DFT-r2SCAN predicts that the 193Ir Mössbauer spectrum of AgBi2IrO8 (Cmmm) has an electric quadrupole splitting at the iridium nucleus of -2.12 mm/s, an EFG V_zz (Ir) of -12.9 ×10²¹ V/m² and a η of the EFG at Ir of 0.64.

r2SCAN+rVV10 gives the 197Au Mössbauer spectrum of Sr8IrAu2 (#12) an electric quadrupole splitting at the gold nucleus of -0.46 mm/s, an EFG V_zz (Au) of -4.29 ×10²¹ V/m² and a η of the EFG at Au of 0.26.